Calculated properties

ωB97M-V//ωB97X-D3(BJ) gives gaseous Sc(OAc)3 (name: tris(acetato)scandium) (remark: the ion is at best metastable) an excess-electron orbital RMS radius (optimised anion) of 1.7 angstrom.